vacuum-separated ZrO2 (001) slab containing 6 cation planes and constructed from the non-centrosymmetric orthorhombic structure (space group Pca2_1), polar axis c, with 2 HCl taken up on each face per 27 Å² cell, faces named by its polarization as cut / LDA on r2SCAN+rVV10 geometries (remark: not checked against measurements; the film left that phase as it relaxed, and what it became depends on the search; sensitive to the arrangement of H) / vacuum level difference between the polar faces (positive minus negative): -0.01 eV
vacuum-separated Hf0.5Zr0.5O2 (011) slab containing 8 cation planes and constructed from the non-centrosymmetric orthorhombic structure (space group Pca2_1), polar axis c, Hf and Zr in alternate planes, with 3 HF taken up on each face per 37 Å² cell / r2SCAN on r2SCAN+rVV10 geometries (remark: not checked against measurements; sensitive to the arrangement of H) / vacuum level difference between the polar faces (positive minus negative): -1.58 eV
a free-standing (101) film of 6 cation layers cut from polar orthorhombic (Pca21) HfO2, polar axis c, bare / LDA on r2SCAN+rVV10 geometries (remark: not checked against measurements; it may have no barrier to the lower form; only metastable) / vacuum level difference between the polar faces (positive minus negative): -1.90 eV